[r2SCAN+rVV10] polar Pca2₁ phase of ZrO2 with 6.25 cat.% Lu and compensating vacancies on 1.56% of O sites, film orientation (111), biaxial strain -2%, one Zr30Lu2O63 SQS, switching path: uniform, via tetragonal: average anion displacement relative to the cations = 0.554 angstrom, average effective charge carried by an anion during switching = -1.98 e
[r2SCAN+rVV10] polar orthorhombic (Pca21) ZrO2 with uncompensated vacancies on 1.56% of the O sites, (111) film at -2% biaxial strain, Zr32O63 cell, uniform polarization reversal with oxygen crossing the cation planes, through Pbcm: average anion displacement relative to the cations = 0.650 angstrom, average effective charge carried by an anion during switching = -2.02 e